I6LiTl2Y (No. 225)
functional: HSE06
lowest optical phonon frequency at Γ (imaginary shown as negative): -36.27 1/cm